Calculated properties

Ge(100)(2×1) with two H atoms per dimer (one on each Ge), etch step (*Ge)2(*GeH)Ge(OH) + H2O(g) + H2O(g) → (*Ge)2Ge(OH)2 + *GeH2 + H2O(g) (H2O breaking the Ge-Ge dimer bond, with a second H2O as the proton's relay), lateral cell size: 1.28 nm² / r²SCAN+rVV10 (remark: this method missed its lab check on barriers) / activation barrier (from the adsorbed state): 1.16 eV / transition-state energy (relative to the separated reactants): 0.18 eV / reverse barrier (from the adsorbed products): 0.84 eV
hydroxylated monoclinic ZrO₂(1̄11) surface bearing 4.5 bridging OH per nm², reaction O-Ti(OiPr)3* + H2O → O-Ti(OH)(OiPr)2* + iPrOH (co-reactant's ligand exchange; following O-H* + Ti(OiPr)4 → O-Ti(OiPr)3* + iPrOH; the grafted Ti is bonded to two O of the surface), computational cell spanning 1.33 nm^2 / r²SCAN+rVV10 (remark: this method missed its lab check on barriers) / activation barrier (from the adsorbed state): 0.73 eV / transition-state energy (relative to the separated reactants): 0.13 eV / reverse barrier (from the adsorbed products): 0.07 eV / overall barrier (largest rise from any state to a later one, desorption included): 0.89 eV